formula & system & functional & remark & distance of the departing oxygen atom from the attacked boron atom [Å] & internuclear distance r between the target boron and the molecule's hydrogen atom that attacks it [Å] & internuclear distance r between the attacking and transferred H atoms of the molecule [Å] & separation between the departing oxygen and the hydrogen being transferred [Å] \\
\hline
borosilicate glass with four B to 15 Si (modelled as Si30B8O72) & reaction B-O + H2 → B-H + H-O of one molecule with one B-O bond, at one 1.37 Å bond picked for a low transition state, with the attacked B bonded to 3 O, and the leaving O to 1 B and 1 Si at an angle of 125° to the bond, in the product & r2SCAN+rVV10 & the glass is a bond-switching model; the attacked bond doesn't fully break & 1.74 & 1.20 & 2.21 & 0.97 \\